{"compound": "Pd3Se8", "space_group": "R-3", "system": "Cu_Pd, 1 in 9", "method": "HSE03", "N(E) within ~0.4 eV of E_F [states/eV per atom]": 0.453}
{"compound": "CsTiTeSe", "space_group": "Cc", "method": "HSE06", "polycrystalline shear wave velocity [km/s]": 1.120, "elastic-constant Debye temperature T_D [K]": 108.8}